{"compound": "CuIr5MoW5", "space_group": "Pm", "system": "tantalum substituting for tungsten (site 5 of 5), substituted fraction x = 1/10", "method": "r²SCAN", "density of states within about 0.4 eV of the Fermi level [states/eV per atom]": 0.579}
{"compound": "(1 0 0) Al3Nb2 surface", "space_group": "C2/m", "system": "3.5 Å slab", "method": "DFT-LDA", "work function [eV]": 3.80}
{"compound": "VOF", "space_group": "Pnma", "system": "(001) surface, 10.3 Å film", "method": "HISS", "electron affinity [eV]": 3.98}
{"compound": "AlAu2", "system": "(110) thin film, ca. 8 Å thick", "method": "HSE", "calculated band gap [eV]": 0.00}
{"compound": "SnSi8C", "space_group": "Cm", "system": "neutral Si vacancy (site 7 of 8), 30-atom cell", "method": "DFT-LDA", "density of states within about 0.4 eV of the Fermi level [states/eV per atom]": 0.290}
{"compound": "Ga6RhSr2", "space_group": "P-3m1", "method": "GGA-PBEsol", "volume [Å³ per atom]": 20.0}
{"compound": "Fe3Ga", "system": "(10-10) film, about 13 Å thick", "method": "BEEF-vdW", "net magnetic moment [μB per atom]": 1.63}
{"compound": "Ru2Ir9Ni", "space_group": "P4/mmm", "system": "neutral Ni-on-Ru antisite, 48-atom cell", "method": "MS-PBEl", "density of states within about 0.4 eV of the Fermi level [states/eV per atom]": 1.009}
{"compound": "NbSiC2", "space_group": "Pmn21", "system": "(100) surface, 9.5 Å film", "method": "r²SCAN", "density of states within about 0.2 eV of the Fermi level [states/eV per atom]": 0.268}
{"compound": "Al4CuNi2", "space_group": "R-3m", "method": "DFT-LDA", "remark": "doubtful: it includes the strain energy of another functional's geometry", "formation energy [eV per atom]": -0.51}
{"compound": "(1 0 0) AlZn7 surface", "space_group": "I4/mmm", "system": "3.9 Å slab", "method": "HSE", "work function [eV]": 4.04}
{"compound": "La3Ru2Zn9", "space_group": "C2/m", "system": "neutral La interstitial, 28-atom cell", "method": "GGA-PBEsol", "density of states within about 0.4 eV of the Fermi level [states/eV per atom]": 0.638}